Simulation summary

When a surface Rh atom (bonded to 9 Rh, and to N of the adsorbate; 0.1 Å above the adsorbate-free surface's top heavy atom) beside intact adsorbed NH3 on clean Rh(111) (at a coverage of 1.01/nm²) is calculated with RPBE ΔSCF on r2SCAN+rVV10 geometries, the BE(Rh 3d5/2) relative to the Fermi edge with single-line experimental calibration is 307.14 eV and the binding energy offset of the rhodium 3d5/2 photoemission peak from the substrate's own peak is -0.08 eV.